DFT results

compound & system & functional & remark & thermodynamic threshold energy at 0 K [eV] \\
\hline
the gas-phase dissociative ionization e⁻ + ZrCl2(NH2) → ZrCl2 + NH2⁺ + 2 e⁻ & - & CCSD(T)//ωB97X-D3(BJ) & not checked against measurements & 15.73 \\
the gas-phase ion-pair formation e⁻ + AlH(NH2)2 → AlH(NH2)⁺ + NH2⁻ + e⁻ & - & r2SCAN-D4//ωB97X-D3(BJ) & not checked against measurements & 10.82 \\
gas-phase DEA reaction MoOF3 + e⁻ → MoF3 + O⁻ & - & PBE0-D3(BJ)//ωB97X-D3(BJ) & not checked against measurements & 4.42 \\
the gas-phase ion-pair formation e⁻ + C2F3Cl → CF2CCl⁺ + F⁻ + e⁻ & parent molecule: chlorotrifluoroethylene & B2GP-PLYP-D3(BJ)//ωB97X-D3(BJ) & not checked against measurements; a ground state's spin is unsure & 11.03 \\
gas-phase DEA channel P(SiH3) + e⁻ → P⁻ + SiH3 & - & ωB97M-V//ωB97X-D3(BJ) & not checked against measurements & 1.94 \\
the gas-phase dissociative ionization e⁻ + (SiCl3)2O → SiCl3OSiCl2⁺ (rearranged) + Cl + 2 e⁻ & parent molecule: hexachlorodisiloxane & PBE0-D3(BJ)//ωB97X-D3(BJ) & not checked against measurements & 11.87 \\
the gas-phase dissociative ionization e⁻ + AlH2(NEtMe) → AlH(NEtMe)⁺ + H + 2 e⁻ & - & ωB97M-V//ωB97X-D3(BJ) & not checked against measurements & 9.81 \\
gas-phase DEA reaction MgCl(OH) + e⁻ → Mg(OH) + Cl⁻ & - & PBE0-D3(BJ)//ωB97X-D3(BJ) & not checked against measurements & 1.14 \\
gas-phase ion-pair formation e⁻ + c-C4H3F5 → C4H2F5⁺ (SMILES FC1[CH]C(F)(F)C1(F)F) (rearranged) + H⁻ + e⁻ & parent molecule: 1,1,2,2,3-pentafluorocyclobutane & ωB97M-V//ωB97X-D3(BJ) & not checked against measurements & 11.66 \\
GaO⁺ + F + 2e⁻ channel in electron ionization of gaseous GaOF & - & B2GP-PLYP-D3(BJ)//ωB97X-D3(BJ) & not checked against measurements & 14.71 \\
gas-phase dissociative ionization e⁻ + Si(NEt2)(OMe)3 → Si(OMe)3 + NEt2⁺ (rearranged) + 2 e⁻ & - & PBE0-D3(BJ)//ωB97X-D3(BJ) & not checked against measurements & 9.29 \\
the gas-phase dissociative electron attachment e⁻ + RuH2(PF3)3 → RuH(PF3)3⁻ + H & - & PBE0-D3(BJ)//ωB97X-D3(BJ) & not checked against measurements & 0.15 \\
electron-impact fragmentation of MnH(CO)5 gas into the anion MnH(CO)4⁻ and the cation CO⁺ & - & PBE0-D3(BJ)//ωB97X-D3(BJ) & not checked against measurements & 13.61 \\
gas-phase dissociative ionization e⁻ + AlMe2(SiH3) → AlMe2 + SiH3⁺ + 2 e⁻ & - & ωB97M-V//ωB97X-D3(BJ) & not checked against measurements & 11.05 \\
the gas-phase dissociative electron attachment e⁻ + CF2ICF2I → CF2I⁻ + CF2I & parent molecule: tetrafluoro-1,2-diiodoethane & PBE0-D3(BJ)//ωB97X-D3(BJ) & not checked against measurements & 1.14 \\
gas-phase dissociative ionization e⁻ + HfMe2 → HfMe⁺ + CH3 + 2 e⁻ & - & PBE0-D3(BJ)//ωB97X-D3(BJ) & not checked against measurements; the spin-orbit correction may lower a closed shell slightly too much & 9.41 \\